At the HSE06-D3(BJ)//r²SCAN+rVV10 level, the reaction O-H* + O-Mg(OH)* → (O)2Mg* + H2O (condensation; following O-H* + MgCp2 → O-Mg(C5H5)* + CpH and then O-Mg(C5H5)* + H2O → O-Mg(OH)* + CpH; the grafted Mg is bonded to one O and two OH of the surface) on a-SiO2 surface with an areal OH density of 4.1 × 10¹⁴ cm⁻² (cell area 1.45 nm²) (remark: one patch of a glass that a learned potential made; the starting surface has a lower form) shows a computed thin-slab band gap with surface states for the starting surface of 6.56 eV, a highest occupied level of the slab relative to the vacuum level before the reaction of -8.11 eV, an energy of the slab's lowest unoccupied state relative to the vacuum level before reaction of -1.56 eV, a computed thin-slab band gap including surface states at the transition state of 6.92 eV, a computed band gap of the thin slab after the reaction step (surface states included, any gas-phase product removed) of 6.72 eV and an energy of the slab's highest occupied state with respect to vacuum after reaction and desorption of any gaseous byproduct of -8.50 eV.